r2SCAN meta-GGA predicts that a Rh dopant on an In site in ordered In0.5Al0.5P [P-4m2] (remark: this charge state isn't settled) has a Q_Bader(Rh), q = 0 of 0.00 e, a Q_Bader(Rh), q = -1 of -0.03 e and a Q_Bader(Rh), q = -2 of -0.06 e.
r2SCAN meta-GGA gives a Rh dopant on a Hf site in ordered Hf0.5Zr0.5O2 [Cmmm] a Q_Bader(Rh), q = +3 of 2.00 e, a Q_Bader(Rh), q = +2 of 2.05 e, a Q_Bader(Rh), q = +1 of 1.89 e, a Q_Bader(Rh), q = 0 of 1.70 e, a Q_Bader(Rh), q = -1 of 1.43 e and a Q_Bader(Rh), q = -2 of 1.12 e.
r2SCAN meta-GGA predicts that a Rh dopant on a Ca site in alpha-calcium difluoride has a Q_Bader(Rh), q = +3 of 2.20 e, a Q_Bader(Rh), q = +2 of 2.02 e, a Q_Bader(Rh), q = +1 of 1.69 e, a Q_Bader(Rh), q = 0 of 1.42 e, a Q_Bader(Rh), q = -1 of 0.79 e and a Q_Bader(Rh), q = -2 of 0.10 e.